crystal; space group; functional; cell volume per atom [Å³ per atom]
Sb(NH3)Cl5; Cm, No. 8; optB86b-vdW; 23
Rb2Ni3O4; R-3m; r²SCAN; 16
AgHg4O4Cl; C2/c, No. 15; r2SCAN+rVV10; 17
Y-Rh-Cd compound Y4RhCd; F-43m, No. 216; r²SCAN; 26